monoclinic ZrO2 [P2_1/c, no. 14], interstitial H (H_i), charge 0, spin 1/2, about C1 symmetry, nucleus: Zr with 7 O at 2.13 to 2.26 Å and 1 H at 2.36 Å, with the most spin by PBEsol on HSE06 geometries (remark: not checked against measurements; this charge is never the stable one) → ⁹¹Zr quadrupole coupling constant C_Q -11.5 MHz
an isolated pair of neutral Ti and Br atoms, lowest electronic state found, head-on collision, by centre-of-mass energy by scalar-relativistic ωB97M-V (remark: not checked against measurements) → minimum approach distance at an energy of 1000 eV 0.546 Å, minimum approach distance at an energy of 3000 eV 0.3807 Å
Rh [Fm-3m, no. 225], cleavage along a (111) plane doped with Mg at Rh sites, 4.0 Mg atoms/nm² (1 per 4 primitive surface cells), charge-neutral supercell, cleaved between atomic layers 2.19 Å apart by PBEsol on rescaled r2SCAN geometries (remark: not checked against measurements; may be of another magnetic state) → energy per unit cross-sectional area to cleave into two relaxed surfaces 4.56 J/m2
InAl7N8 [Cm], Ni on In's site, an ordered alloy by r2SCAN with HSE06 band edges (remark: less sure for a partly filled d or f shell; the host's gap may be too narrow; this method missed its lab check) → trap level E_t − E_v (+1/0) 0.68 eV, trap depth E_c − E_t (+1/0) 3.85 eV, trap level E_t − E_v (0/-1) 2.71 eV, trap depth E_c − E_t (0/-1) 1.82 eV
substitutional defect As_Te in an unsupported 2H-MoTe2 sheet one monolayer thick by dielectric-dependent range-separated hybrid r2SCAN (remark: a charge is only barely stable; such values missed their lab check) → trap level E_t − E_v (+1/0) 0.07 eV, trap depth E_c − E_t (+1/0) 1.83 eV, defect level ε(+1/0) with respect to the vacuum level -5.33 eV
amorphous InGaZnO4 (cooled at 3 K/ps), Ga atom (bonded to 4 O; 3.10 Å from the defect) at interstitial H (charge +1; as a hydroxyl; nearest metals Zn at 2.4 Å, In at 2.6 Å, In at 2.7 Å, Zn at 2.9 Å and Zn at 3.0 Å) by DFT (r2SCAN) (remark: such values missed their lab check; a learned potential made the glass) → C_Q (e²qQ/h) of ⁷¹Ga 12.9 MHz, asymmetry parameter of the nuclear quadrupole interaction 0.87
H-terminated Ge(111) with one H per top-layer Ge atom, reaction Ge-H* + HfCl4 → Ge-HfCl3* + HCl (ligand exchange on a hydrogen-ended surface), 1.25 nm² surface cell by transition-state theory on rev-vdW-DF2//r2SCAN+rVV10 (remark: not checked against measurements) → log10 of the reaction rate per free site in s⁻¹ from the gas at 1 Torr and 100 °C -16.7, log10 of the reaction rate per free site in s⁻¹ from the gas at 1 Torr and 200 °C -12.9, log10 of the reaction rate per free site in s⁻¹ from the gas at 1 Torr and 300 °C -10.3, log10 of the reaction rate per free site in s⁻¹ from the gas at 1 Torr and 400 °C -8.5, log10 of the rate constant in s⁻¹ from the adsorbed state at 100 °C -9.5, log10 of the rate constant in s⁻¹ from the adsorbed state at 200 °C -4.8
wurtzite ZnO [P63mc], N on O's site, charge -1, C3v symmetry, local vibrational mode: the highest of 3, 2-fold degenerate by DFT (r2SCAN) (remark: its lab check passed, but had no case like this) → harmonic vibrational wavenumber 646 1/cm, harmonic LVM frequency (defect nitrogen as ¹⁵N instead of ¹⁴N) 628 1/cm